Computed values

Crystal, Case, Functional, Remark, "net GPC (Ir, 300 °C) [atoms/nm²]"
thermal Ir ALD on Ir(111) using Ir(EtCp)(CO)2 followed by NH3 and then H2, "doses: 10 Pa for 2 s then 100 Pa for 10 s then 100 Pa for 10 s, with 5 s purges", a mean-field microkinetic model on r2SCAN+rVV10//rev-vdW-DF2 (worse than guessing on published processes), "this model missed its lab check; the precursor already loosens a ligand as it lands; the model has no sink for the precursor's carbon, so any that stays limits growth; self-limited growth, with solid C favoured", 0.24